Simulation summary

Formula	Case	Theory	Remark	a_iso(²⁷Al) [MHz]	Axial hyperfine coupling constant b of ²⁷Al with A∥ = a + 2b [MHz]
alpha-alumina	Ge_Al, charge 0, spin 1/2, about C3 symmetry, nucleus: Al with 6 O at 1.84 to 1.98 Å, 2.85 Å from the atom with the most spin, mean of 3 alike	DD-PBE0 on HSE06 geometries	this charge is never the stable one; the isotropic part lacks core polarization	-4.51	0.47